Simulation summary

We ran r2SCAN+D4 on GaSbSe (Pbam, #55) and found that its magnetic moment is 0.00 μB per atom.
We ran HSE06 on Cu2ZnGeO4 (P2/c, #13) and found that its formation energy is -1.21 eV per atom.
We ran the study of a defect (r2SCAN, against HSE06's band edges) on F substituting for O (FO) in CaTaO2N (P2_12_12_1, #19) and found that its defect's formation energy in mid-gap, under the growth that favours it is 0.05 eV.
When Zn2InGaO5 (R3m) is calculated with r2SCANh, the formation energy is -1.83 eV per atom.
When a (21-31) slab of Sr3Ga3Ge2SbO14 (P321, #150) is calculated with r2SCAN, the surface energy is 1.25 J/m².
When Y3TaN4 (C2/c, #15) is calculated with r2SCAN, the magnetic moment is 0.00 μB per atom.
We ran r2SCAN+U+rVV10 on NaNi2AlO6 (Cmcm, #63) and found that its density is 3.93 g/cm³.
When Ni4FeO5 (I4/m, #87) is calculated with r2SCAN+U, the formation energy is -1.27 eV per atom.
We ran r2SCAN on Ti7Al3B20 (P6/mmm, #191) and found that its formation energy is -0.78 eV per atom.
When CuAsS2 (Pnma, #62) is calculated with r2SCAN+rVV10, the magnetic moment is 0.00 μB per atom.
We ran r2SCAN on Ti5ON4 (Immm, #71) and found that its bulk modulus is 280 GPa.
We ran r2SCAN on Hf6Pd4Pt4Al3Sn3 (P-4m2, #115) and found that its magnetic moment is 0.00 μB per atom.
When a (3 1 -4) slab of W3SeS5 (Cc, #9) is calculated with r2SCAN+rVV10 (remark: may be polar), the surface energy is 1.40 J/m².
Measurements on Lu2V2O7 (Fd-3m) find a saturation moment per atom of 0.169 μB (pyrochlore, 4.2 K). When pyrochlore Lu2V2O7 (Fd-3m) is calculated with r2SCAN, the magnetic moment is 0.18 μB per atom.
When KSr3N6 (P4/nmm, #129) is calculated with r2SCAN+rVV10, the volume is 19.1 Å³ per atom.
We ran HSE06 on PaHfO4 (P2/c, #13) and found that its theoretical band gap is 2.54 eV.
When Li4Ba3Si2N6 (C2/m, #12) is calculated with r2SCAN, the electronic permittivity by r2SCAN is 5.42.
When Ag5Fe4Ga3Se12 (C2, #5) is calculated with r2SCAN, the magnetic moment is 0.00 μB per atom.
We ran r2SCAN on a (1 0 0) slab of ZrZn2Al (P4/mmm, #123) and found that its surface energy is 1.88 J/m².
When a neutral O monovacancy (VO) in LiAlO2 (Fd-3m, #227) is calculated with r2SCAN, the change of the net moment by a vacancy is 0.00 μB.
We ran r2SCAN on orthorhombic Al2Mo3O12 and found that its density is 3.42 g/cm³, its energy above competing phases is -28 meV/atom and its cohesive energy is 5.88 eV/atom.
We ran r2SCAN on La5Tl2 (C2/c, #15) and found that its magnetic moment is 0.00 μB per atom.
When AlCrO3 (P6_3/mmc, #194) is calculated with HSE06, the formation energy is -2.73 eV per atom.
We ran r2SCAN on ordered Zn2Ga0.5Al0.5AsSe2 (Pm, #6) and found that its shear modulus is 35 GPa and its Young's modulus is 89 GPa.
We ran HSE06 on Ac2GaVO6 (I4/m, #87) and found that its largest atomic moment is 1.50 μB, its magnetisation is 0.00 T and its lead of parallel spins over the best other order is -6 meV per magnetic atom.
We ran r2SCAN+rVV10 on a (10-11) slab of alpha-Hg (R-3m, #166) and found that its surface energy is 0.44 J/m².
We ran r2SCAN+rVV10 on Ag2HgSnTeS3 (Cm, #8) and found that its bulk modulus is 46 GPa.
We ran r2SCAN+rVV10 on Sr6CaZr(BO3)6 (R-3) and found that its density is 4.18 g/cm³, its energy above competing phases is -1 meV/atom and its cohesive energy is 6.58 eV/atom.
We ran RPBE on the (001) surface of Zr4Pt13Au3 (C2/m) and found that its adsorption energy of H by RPBE is -0.18 eV, its adsorption energy of OH by RPBE is 0.95 eV and its adsorption energy of H less that of OH by RPBE is -1.13 eV.
When TlCoRhO4 (P2_1/m, #11) is calculated with r2SCAN, the bulk modulus is 81 GPa.
When IrSi2 (C2/m, #12) is calculated with PBEsol, the magnetic moment is 0.00 μB per atom.
We ran r2SCAN on Li2CaMgAl2N4 (P2_1/c, #14) and found that its bulk modulus is 116 GPa.